Relaxed structures from a DFT study of the reaction MoOCl3* → MoCl3* + O* on Mo(110) precovered with 8.0 Cl per nm²

They can include metastable forms and reference structures, such as a clean host or a free molecule. Learned potentials proposed many of the starting structures, and made any amorphous part.

A slab (Cl9Mo64), relaxed in rev-vdW-DF2 with the first 32 atoms held:
73
Lattice="10.9074 0 0 -3.6358 10.2836 0 0 0 25" pbc="T T F"
Mo 0 0 6
Mo 2.727 0 6
Mo 5.454 0 6
Mo 8.181 0 6
Mo -0.909 2.571 6
Mo 1.818 2.571 6
Mo 4.545 2.571 6
Mo 7.272 2.571 6
Mo -1.818 5.142 6
Mo 0.909 5.142 6
Mo 3.636 5.142 6
Mo 6.363 5.142 6
Mo -2.727 7.713 6
Mo 0 7.713 6
Mo 2.727 7.713 6
Mo 5.454 7.713 6
Mo 0.909 1.285 8.226
Mo 3.636 1.285 8.226
Mo 6.363 1.285 8.226
Mo 9.089 1.285 8.226
Mo 0 3.856 8.226
Mo 2.727 3.856 8.226
Mo 5.454 3.856 8.226
Mo 8.181 3.856 8.226
Mo -0.909 6.427 8.226
Mo 1.818 6.427 8.226
Mo 4.545 6.427 8.226
Mo 7.272 6.427 8.226
Mo -1.818 8.998 8.226
Mo 0.909 8.998 8.226
Mo 3.636 8.998 8.226
Mo 6.363 8.998 8.226
Mo 5.432 0 10.431
Mo 1.811 2.567 10.418
Mo 3.646 5.139 10.436
Mo 0.023 7.708 10.4
Mo 4.544 10.276 10.449
Mo 2.724 -0.001 10.465
Mo 10.898 0.003 10.46
Mo -0.907 2.577 10.497
Mo 4.546 2.599 10.48
Mo 7.268 2.566 10.486
Mo -1.814 5.147 10.472
Mo 0.916 5.125 10.5
Mo 6.359 5.14 10.485
Mo -2.725 7.717 10.463
Mo 2.722 7.71 10.469
Mo 5.463 7.713 10.451
Mo 1.766 6.509 12.538
Mo -1.721 8.873 12.541
Mo 3.628 1.269 12.565
Mo 6.439 1.272 12.612
Mo -0.954 6.427 12.625
Mo 3.529 9.105 12.582
Mo 0.896 1.274 12.655
Mo 9.101 1.268 12.731
Mo 0.046 3.811 12.667
Mo 2.724 3.769 12.675
Mo 5.386 3.923 12.658
Mo 8.18 3.884 12.683
Mo 7.249 6.445 12.731
Mo 4.609 6.483 12.652
Mo 0.948 9.007 12.696
Mo 6.345 8.996 12.656
Cl 6.612 2.947 14.521
Cl -1.182 4.813 14.537
Cl 3.971 4.921 14.543
Cl 4.671 8.29 14.534
Cl -2.872 9.726 14.479
Cl 1.361 2.864 14.605
Cl 4.215 0.123 14.721
Cl 9.182 1.298 15.074
Cl 7.168 6.454 15.078
